Simulation summary

1. (010) orthorhombic GaIn2As3 surface [Imm2, orthorhombic], 12.6 Å film: PBEsol ionization energy 4.78 eV
2. (110) orthorhombic Ga3P2As surface [Cmc21, orthorhombic], 3.8 Å film: HSE06@PBE ionization energy 6.15 eV
3. PbCdSe2 [Pmn21], (100) surface, 8.1 Å film: HSE06@PBE ionization energy 5.60 eV
4. (11-20) trigonal YLaO3 surface [P3m1, trigonal], 3.8 Å film: PBEsol ionization energy 4.43 eV
5. (11-20) rhombohedral Na2ClBr surface [R-3m, rhombohedral], 8.0 Å film: HSE06@PBE ionization energy 6.98 eV
6. (100) orthorhombic Zn5S3SeTe surface [Imm2, orthorhombic], 3.9 Å film: LAK ionization energy 5.18 eV
7. 1T-HfS2, freestanding sheet, 4 layers: HSE06@PBE ionization energy 6.85 eV
8. HgZnS2 [P3m1], (11-20) surface, 5.9 Å film: PBE ionization energy 5.98 eV